Calculated properties

We ran LDA on a sheet of VS2 (vanadium sulfide) (+3% uniaxial strain in its plane, at right angles to a shortest lattice vector, other dimensions held) and found that its density of states within about 0.2 eV of the Fermi level is 0.777 states/eV per atom and its uniaxial stress, positive in tension is 2.911 N/m. We ran PET-OMat-S (machine-learned potential) on Cu3Au-type Ni3Pt (+2.25% biaxial strain in the (001) plane) and found that its volume is 12.3 Å³/atom. We ran LDA on tetragonal Pb2ZrTiO6 (lead zirconium titanium oxide) [P4mm] and found that its calculated band gap is 1.61 eV. When trigonal InGa3Se3S [P3m1] (-1.6% biaxial strain in the (0001) plane) is calculated with PET-MAD-S 1.6+D3(BJ) (machine-learned potential), the volume is 24.1 Å³/atom.